## TaCoRh in P6_3/mmc
DFT (r2SCAN) results
average interband ε₂ between 800 and 2500 nm: 39

## PbMo6Se8 in R-3
DFT (r2SCAN) results
average interband ε₂ between 800 and 2500 nm: 5.8

## Ru2AlGe in P4/mmm
DFT (r2SCAN) results
average interband ε₂ between 800 and 2500 nm: 5.1

## Tl4N2Br5 in C2/m
r²SCAN+rVV10 results
average interband ε₂ between 800 and 2500 nm: 3.3